First-principles data

- silylation channel of the gas-phase Ga(CH$_{3}$)$_{3}$ + SiH$_{4}$ reaction leading to Ga(SiH$_{3}$)(CH$_{3}$)$_{2}$ + CH$_{4}$: ωB97X-D3(BJ) reaction entropy at 298 K and 1 bar 12.9 J/(mol K), zero-point contribution to the reaction enthalpy 6.3 kJ/mol
- near-surface outward diffusion of atomic H in the Si-terminated IrSi(011) slab, axes b < a < c, 1.3 H atoms/nm², from its most stable site up to 2.15 Å deep to that on the surface, no tunneling: r2SCAN+rVV10 + harmonic transition-state theory on rescaled rev-vdW-DF2 geometries and vibrations (remark: not checked against measurements) log10 of the rate constant in s⁻¹ (200 °C) 9.0, log10 of the rate constant in s⁻¹ (300 °C) 9.7, log10 of the rate constant in s⁻¹ (400 °C) 10.2
- Mg-Hf co-doped wurtzite Al$_{0.75}$Sc$_{0.25}$N with 8.33% Mg and 8.33% Hf on the cation sites, 0 GPa, Al$_{28}$Sc$_{12}$Hf$_{4}$Mg$_{4}$N$_{48}$ quasirandom supercell, single configuration: GGA-PBEsol static permittivity perpendicular to c (at fixed strain) 10.04, static permittivity along c (at fixed strain) 14.89
- one added water molecule (whole or as two hydroxyls) in amorphous Ga-Zn oxide (Ga:Zn = 5:1), at a site beside a void where it rests at charge 0 as two hydroxyls, with O bonded to Ga at 1.93 Å, Ga at 2.11 Å, Ga at 2.11 Å, and O bonded to Ga at 1.93 Å, Ga at 1.97 Å, Fermi level at the conduction band minimum, against water vapour: r²SCAN (remark: a learned potential made the glass; not checked against measurements, and a related check on crystals missed; without dispersion; one site in one model) formation energy (charge 0) -0.87 eV
- amorphous 2:1:1 indium-gallium-zinc oxide, O atom (bonded to 2 In and 1 Ga; to 1 In, 1 Ga and 1 Zn without the defect; 2.17 Å from the defect) at an O vacancy holding one H (charge -1; as H on metal; the missing O was bonded to 3 In and 1 Ga; nearest metals In at 1.8 Å, In at 2.4 Å, Ga at 2.6 Å, In at 3.5 Å and In at 3.6 Å): r²SCAN (remark: not checked against measurements; a learned potential made the glass; it may ionize in a larger cell; metals trap two of the electrons, and in HSE06 such forms are almost never as stable as charge +1; includes a lasting rearrangement of the glass; without the cell's charged background, about 0.2 eV higher per unit of positive charge; with the core hole its sign may differ) initial-state O 1s binding-energy shift (relative to its element's mean in the defect-free film) -0.87 eV, initial-state O 1s binding-energy shift (relative to the same atom without the defect) -0.60 eV
- Si(111) with one F on each top Si atom, etch step (*Si)3Si• + SF4(g) → (*Si)3SiF + SF3(g) (the dangling bond taking F from SF4), surface area of 1.15 nm² per cell: rev-vdW-DF2//r2SCAN+rVV10 (remark: not checked against measurements) adsorption energy before reaction (negative if bound) -0.29 eV, reaction energy (from the separated reactants to the separated products) -1.65 eV, reaction energy (from the separated reactants to the adsorbed products, before desorption) -1.79 eV, desorption energy of the gaseous product 0.13 eV
- NH adlayer on the Al-terminated Al$_{3}$Ti(110) surface, in-plane cell area 1.4 nm²: RPBE//rev-vdW-DF2 (remark: not checked against measurements; lies above a mixture of thinner and denser layers in rev-vdW-DF2) mean formation energy per adsorbate (6.4 per nm², against NH3(g) and H2(g)) -0.39 eV, mean formation energy per adsorbate (8.6 per nm², against NH3(g) and H2(g)) -0.32 eV, mean formation energy per adsorbate (10.7 per nm², against NH3(g) and H2(g)) -0.29 eV
- the gas-phase reaction AlH3(NEtMe2) → AlH2(NEtMe2) + H: a collision-limit estimate on ωB97M(2)//PBE0-D3(BJ) (remark: not checked against measurements) log10 of an upper bound on the high-pressure rate constant in s⁻¹ (200 °C) -24.4, log10 of an upper bound on the high-pressure rate constant in s⁻¹ (300 °C) -17.2, log10 of an upper bound on the high-pressure rate constant in s⁻¹ (400 °C) -12.1
- Al$_{2}$NiSc (space group Cmcm): TASK (remark: not checked against measurements) Fermi surface area summed over both spins 18.9 Å⁻², mean Fermi velocity 5.86 ×10⁵ m/s, density of states at the Fermi level 0.364 states/(eV atom)
- InGaZnO$_{4}$ in a low-density amorphous state at 5.24 g/cm³, O atom (bonded to 1 In, 1 Ga and 1 Zn; to 1 In, 1 Ga and 2 Zn without the defect; 2.91 Å from the defect) at an O vacancy holding one H (charge +1; as H on metal; the missing O was bonded to 2 Ga and 2 Zn; nearest metals Ga at 1.8 Å, Ga at 1.9 Å, Zn at 2.6 Å, Zn at 3.3 Å and Zn at 3.6 Å): r²SCAN (remark: not checked against measurements; a learned potential made the glass; without the cell's charged background, about 0.2 eV higher per unit of positive charge; with the core hole its sign may differ) initial-state O 1s binding-energy shift (relative to its element's mean in the defect-free film) -0.42 eV, initial-state O 1s binding-energy shift (relative to the same atom without the defect) -0.33 eV
- beta-SiC, tungsten replacing silicon (WSi), charge state +2, free-carrier scattering neglected: PBEsol (partly with r2SCAN force constants) + T-matrix and Boltzmann transport (remark: the same calculation in r2SCAN missed its lab check on dopants that give free carriers; the defect's scattering is probably a little low; from a small supercell, whose images affect the defect strongly) threshold defect concentration (lowering the lattice thermal conductivity at 300 K by 10%) 1e+18 cm⁻³, threshold defect concentration (lowering the lattice thermal conductivity at 300 K by 50%) 2.9e+19 cm⁻³
- one Ag atom on a substrate-free 1H-WSe$_{2}$ single layer with an isolated Se vacancy in the upper atomic plane of Se, saddle-point geometry for through-sheet diffusion: r2SCAN+rVV10 deformation energy of the sheet 6.07 eV
- gas-phase reaction Ru(EtCp)2 + C6H5OH → Ru(OC6H5)(EtCp) + EtCpH, second reactant: a molecular model of a phenolic hydroxyl; surface modeled: an oxidised carbon mask, or a resist; EtCpH: 1-ethylcyclopentadiene: ωB97X-D3(BJ) (remark: the new group bends back onto the metal, which a surface may not allow) reaction entropy at 298 K and 1 bar 20.7 J/(mol K), zero-point contribution to the reaction enthalpy -7.0 kJ/mol
- the transition state of the gas-phase ligand exchange TiCl4 + SiH3N(CH3)2 → Ti(N(CH3)2)Cl3 + SiH3Cl, singlet path: ωB97X-D3(BJ) Si-Cl distance (forming bond) 2.26 Å, Si-Cl Mayer bond order (forming bond) 0.69
- the aqueous cleavage of the Si-N bond of Si(OH)3-NH2 (a cluster model of silicon nitride) by OH⁻ with N(CH3)4⁺, 3 further explicit waters, etchant at 1 mol/L, its parts already together, associative path: ωB97M-V/C-PCM//B3LYP-D4 (remark: this method missed its lab check; in ωB97M-V/SMD it lies below a neighboring minimum, so is no barrier from that side) Gibbs energy of the third transition state relative to the separated reactants (H transfer, 25 °C) -1.2 kJ/mol, Gibbs energy of the fourth transition state relative to the separated reactants (Si-N breaks, 25 °C) -13.7 kJ/mol
- CoSi$_{2}$, A step (close-packed, with a square microfacet) on the (111) surface, cubic fluorite, unreconstructed, terrace termination: full Si-Co-Si layer, step height: one layer, vicinal plane: (223), terrace width: 15.2 Å, edge: second lowest in PBEsol energy at midpoint μ, least coordinated edge atom: Si (CN 5), edge composition: stoichiometric: GGA-PBEsol lowering of the step energy by relaxation (per period) 90 meV, number of missing neighbours per period (within 2.76 Å, beyond the terraces') 2.67, step period 3.76 Å, step height 3.07 Å
- e + P(SH)$_{2}$ → SH + P(SH)+ + 2e (dissociative ionization, gas phase): r2SCAN-D4//ωB97X-D3(BJ) (remark: not checked against measurements) thermochemical threshold energy at 0 K 11.11 eV
- SrZrO$_{3}$ (hexagonal, 4H polytype), P31c, stress-free: r2SCAN+rVV10 (remark: not checked against measurements; the 4H hexagonal cell's phonons weren't tested) mean bond length of Sr 2.558 Å, effective coordination number of Sr 5.6, mean bond length of Zr 2.102 Å, effective coordination number of Zr 5.9
- tetragonal SnO$_{2}$ (P42/mnm) with 6.25% of the Sn atoms replaced by Ce (1.7×10²¹ cm⁻³), periodic dopants in charge state q = 0, undoped lattice parameters from r2SCAN, w/o SOC: TASK on r2SCAN geometries (remark: not checked against measurements) dopant scattering potential for electrons (rms matrix element times cell volume, between states 0.82 Å⁻¹ apart and 1.90 eV from the band edge) 32 eV Å³
- the gas-phase dissociative ionization e⁻ + FeI(CO) → FeI⁺ + CO + 2 e⁻: PBE0-D3(BJ)//ωB97X-D3(BJ) (remark: not checked against measurements) thermochemical threshold energy at 0 K 9.43 eV
- amorphous In2O3, hydroxyl's O at interstitial H (charge -1; with two electrons trapped on metals): LAK ΔSCF on r2SCAN geometries (remark: a learned potential made the glass; most sites may ionize in a larger cell; some sites aren't minima in HSE06; most sites include a lasting rearrangement of the glass; most sites are probably less stable than at charge +1) scatter (1σ) of the core-level O 1s binding-energy shift (over 16 sites) 0.27 eV
- gaseous HOCHCH2OH: ωB97M-V//ωB97X-D3(BJ) (remark: not checked against measurements) adiabatic electron affinity (the anion is in loosely held pieces) 2.63 eV
- CaCu$_{2}$Si$_{2}$ (space group I4/mmm), r2SCAN-relaxed structure: r2SCAN + Boltzmann transport with a constant mean free path (remark: this method missed its lab check) apparent carrier density from the size of the mean Hall coefficient at 295 K 9.23 ×10²² cm⁻³, Hall mobility at 295 K per nm of mean free path 0.549 cm²/(V s)
- Ge–O bond scission by H$_{3}$PO$_{4}$ in water for GeH(GeH$_{3}$)$_{2}$–OH (a cluster model of Ge), 3 additional explicit waters, etchant concentration 1 mol/L, direct mechanism with no adduct formation, alternative to the lowest-energy path located: r2SCAN-D4/SMD//B3LYP-D4 (remark: this method missed its lab check; rough, as a constrained structure stands in for a saddle) Gibbs energy barrier at 25 °C (largest rise from the reactants or any minimum reached first) 56.7 kJ/mol